crystal; method; remark; result
amorphous Mg0.45Ca0.36Zr0.19; r2SCAN; a learned potential made the glass; "density ρ 2.379 g/cm^3; average coordination number 12.3; average bond length 3.469 angstrom; ΔEf 0.0846 eV/atom"
amorphous C93B7 at 3.374 g/cm³; r2SCAN+rVV10; a learned potential made the glass; "E 897 GPa; average coordination number 3.94; average bond length 1.532 angstrom; ΔEf 0.569 eV/atom; hydrostatic pressure 22 GPa"
amorphous Cu0.73Y0.27; r2SCAN; a learned potential made the glass; "density ρ 7.031 g/cm^3; average coordination number 11.5; average bond length 2.816 angstrom; ΔEf -0.155 eV/atom"
amorphous Al0.7Ti0.18Zr0.12O1.65; r2SCAN+rVV10; a learned potential made the glass; "density ρ 3.680 g/cm^3; E 151 GPa; average cation coordination number 5.04; average bond length 1.884 angstrom; ΔEf -3.29 eV/atom"
amorphous Te0.57Ge0.18Sb0.15Ga0.1; r2SCAN+rVV10; a learned potential made the glass; "density ρ 5.562 g/cm^3; E 25.0 GPa; average coordination number 2.88; average bond length 2.750 angstrom; ΔEf -0.0499 eV/atom"
Si-Al-B-O-N glass (cation ratio Si:Al:B = 56:22:22, N/(N+O) = 0.22); r2SCAN; a learned potential made the glass; dielectric constant κ (static) 4.91
amorphous Ta0.55Si0.31Al0.14O2.21; r2SCAN with HSE06's shift; a learned potential made the glass; "theoretical Tauc optical gap 5.00 eV; index of refraction (n) for 633 nm light 1.824"
amorphous Si0.54Al0.24Ta0.22O1.99; r2SCAN; a learned potential made the glass; theoretical bandgap with tail states 4.00 eV
amorphous AlBOx (Al:B = 69:31); r2SCAN; a learned potential made the glass; dielectric constant κ (static) 7.10
amorphous Nb50La30Al20 oxide; r2SCAN with HSE06's shift; a learned potential made the glass; "theoretical Tauc optical gap 4.58 eV; index of refraction (n) for 633 nm light 2.047"
amorphous silicon boron oxynitride (Si0.57B0.43O0.647N0.759); r2SCAN; a learned potential made the glass; dielectric constant κ (static) 5.79
amorphous hafnium lutetium oxynitride (Hf0.9Lu0.1O0.78N0.78); r2SCAN+rVV10; a learned potential made the glass; "density ρ 10.17 g/cm^3; E 164 GPa; average cation coordination number 5.83; average bond length 2.146 angstrom; ΔEf -2.70 eV/atom"
amorphous Zn51Al20Si19Sn10 oxide; r2SCAN+rVV10; a learned potential made the glass; "density ρ 4.381 g/cm^3; E 91.9 GPa; average cation coordination number 4.37; average bond length 1.895 angstrom; ΔEf -2.25 eV/atom"
amorphous La54Zr46 oxide; r2SCAN with HSE06's shift; a learned potential made the glass; "theoretical Tauc optical gap 5.19 eV; index of refraction (n) for 633 nm light 2.108"
amorphous Si0.95Al0.05Ox; r2SCAN; a learned potential made the glass; formation energy E_f -2.914 eV/atom